Calculated properties

1. Al4Te2SeS (space group #156): SevenNet-l3i5+D3(BJ) (machine-learned potential) volume 27.8 Å³ per atom
2. Ga5AlN5P (space group P3m1), at 8 GPa: DFT (PBEsol) change in volume -4.483 %
3. BiMn2PO6 (space group #160): DFT (PBE) density 5.555 g/cm³, mean distance to the nearest neighbour 1.839 Å, lattice constant a 5.559 Å, lattice constant c 14.94 Å, mean distance from the P site to its 3 nearest neighbours 1.684 Å
4. Sr2TiCrO6 (space group P4/mmm): PET-OMat-S (machine-learned potential) volume 12.0 Å³ per atom
5. Li2MnF6 (space group #164): DFT (PBEsol) formation energy -2.66 eV per atom
6. CdZnS2 (space group P3m1), +1% uniaxial strain along [0001]: DFT (PBEsol) lattice constant a 3.920 Å, lattice constant c 19.75 Å, density 4.585 g/cm³, mean distance to the nearest neighbour 2.386 Å, shortest distance from Zn to its first shell of neighbours 2.321 Å, longest distance from Zn to its first shell of neighbours 2.378 Å
7. 1T-HfSe2 (space group #164), uniaxial [11-20] strain of +1.6%: PBE+D3(BJ) mean transverse strain -0.288 %
8. B4PSb3 (space group #38): HSE06 hybrid DFT calculated smallest direct gap 1.159 eV
9. KSe (space group #189): DFT (PBEsol) density 2.920 g/cm³, mean distance to the nearest neighbour 2.859 Å, lattice constant a 8.887 Å, lattice constant c 5.889 Å, mean distance from the Se site to its first shell of neighbours 2.422 Å
10. HAuO2 (space group #31): HSE06@PBE calculated smallest direct gap 3.466 eV
11. In2GaAs3 (space group #156): DFT (PBEsol) formation energy -0.21 eV per atom
12. WMoS4, two-dimensional crystal, in the WMoSe4 lattice: DFT (PBEsol) calculated band gap 1.01 eV